Computed values

aqueous-phase oxidation of Si(SiH3)3-SiH3 (a model cluster for silicon) by HO2⁻ at the Si-Si bond, 1 M etchant, 3 extra explicit solvent waters, competing path to the lowest found, oxidation in multiple steps
functional: PBE0-D3(BJ)/SMD//B3LYP-D4
remark: this method missed its lab check; a structure keeps a stray imaginary mode
ΔG‡ at 25 °C (maximum rise in G from the reactants or any prior minimum): 42.6 kJ/mol

reaction of H3O⁺(aq) with the SiO2 model cluster Si(OH)2F-OSiH3 that hydrolyzes the Si–O bond, 4 additional explicit water molecules, 1 M etchant, associative mechanism
functional: ωB97M-V/C-PCM//B3LYP-D4
remark: this method missed its lab check; probably too high, as the hydronium must stay beside the bond
ΔG‡ at 25 °C (maximum rise in G from the reactants or any prior minimum): 87.1 kJ/mol
per-bond log10 TST rate (rate in s⁻¹) for 1 M etchant at T = 25 °C: -2.5